DFT results

Ag3In2BiO6 [#12] was studied in GGA-PBE, where its average distance between In and its 6 nearest neighbours equals 2.225 Å and its average distance between Bi and its 6 nearest neighbours equals 2.376 Å.

Y4Sc2InGaN8 [Cm] was studied in GGA-PBEsol, where its average distance between In and its 6 nearest neighbours equals 2.380 Å and its average distance between Ga and its 6 nearest neighbours equals 2.322 Å.

Within PBE+D3(BJ), ordered AgAl0.5In0.5Cl4 [#2] is found to have an average distance between In and its 6 nearest neighbours of 2.559 Å.

ordered YSc2Al0.5In0.5N4 [#69] was studied in DFT-LDA, where its average distance between In and its 6 nearest neighbours equals 2.302 Å.

Sc3Al2InN6 [Cm] was studied in GGA-PBEsol, where its average distance between In and its 6 nearest neighbours equals 2.290 Å and its average distance between Al and its 6 nearest neighbours equals 2.112 Å.